Simulation summary

MS2 gives CuRu (space group Cmmm) a DOS near E_F (about ±0.2 eV) of 1.256 states/eV per atom and a Fermi velocity averaged over the Fermi surface of 3.642 10⁵ m/s.